Crystal, Symmetry, System, Functional, Remark, Result
In2CuSn, C2/m, at 1.5 GPa, DFT-PBEsol, -, unit-cell parameter a 5.659 Å; unit-cell edge length b 3.304 Å; c 9.451 Å; ρ 8.041 g cm⁻³; average nearest-neighbour interatomic distance 2.783 Å; shortest Cu–X distance (X in the first shell) 2.663 Å
In6Sb5Bi, "P-4m2, #115", -, DFT-PBEsol, doubtful: it includes the strain energy of another functional's geometry, formation enthalpy -0.04 eV/atom
SrCdSi3, I4mm, -, PBE+D3, -, DOS within ~0.2 eV of EF 0.302 states/eV per atom
IrSi, Pm-3m, on the lattice of CoSi, DFT-PBEsol, without LO-TO splitting, maximum zone-center phonon frequency (no LO-TO splitting) 395 cm^-1
YSc2GaN4, I4/mmm, on the lattice of YSc2InN4, DFT-HSE06, -, computed energy band gap 1.65 eV
cubic perovskite PbSnO3, "Pm-3m, #221", -, CHGNet 0.3.0 (machine-learned potential), -, lowest Γ-point phonon frequency excluding acoustic modes (imaginary reported as negative) -174.8 cm^-1
BaSrAs4O12, "P2/m, #10", -, HSE06@PBE, -, computed energy band gap 4.88 eV
Co7Pd3, "P3m1, #156", -, DFT-PBEsol, -, DOS within ~0.2 eV of EF 0.928 states/eV per atom; spin polarization near EF -67.19 %; maximum spin magnetic moment on a single atom 1.889 Bohr magnetons
ordered Ta0.2Nb0.8N, "P-6m2, #187", "+2.4% (11-20) biaxial strain, out-of-plane dimension fixed", DFT-PBEsol, -, elastic strain energy 30.75 meV atom⁻¹; avg. in-plane stress (+ = tension) 18.67 GPa
CoAuSi2, "Pmn21, #31", -, MACE-MPA-0 (machine-learned potential), without LO-TO splitting, maximum zone-center phonon frequency (no LO-TO splitting) 356 cm^-1
TaSi7C4Ge4, "P3m1, #156", -, DFT-PBEsol, -, average volume per atom 14.7 Å³ per atom
TiTaSi2, "P-6m2, #187", -, DFT-r2SCAN, -, DOS within ~0.2 eV of EF 0.393 states/eV per atom; Fermi velocity averaged over the Fermi surface 7.080 10⁵ m/s